Computed values

In3Ga3Sb2As4 (Cm), (010) surface, 6.4 Å film by LDA → conduction band minimum below the vacuum level 4.64 eV
(010) Al4P3As surface (#8), 9.8 Å film by MS2 → conduction band minimum below the vacuum level 4.55 eV